Computed values

PBEsol gives a neutral vacancy on the magnesium sublattice (V_Mg) (next to 12 Mg) in cubic Mg7In in #225 (64-site supercell) a DOS within ~0.4 eV of EF of 0.439 states/eV per atom.